Computed values

Ti(NMe2)4 adsorbed on bare Cu2O(111) (coverage 0.81 per nm², intact) was studied in r2SCAN+rVV10 (remark: partly dissociated, with a bond stretched by over 18%), where its shortest Ti_ads–O_surf bond distance equals 1.95 Å, its shortest N_ads–Cu_surf bond distance equals 1.92 Å, its maximum change in Ti–N bond length upon adsorption equals 0.406 Å, its maximum change in C–N bond length upon adsorption equals 0.037 Å and its maximum change in C–H bond length upon adsorption equals -0.014 Å.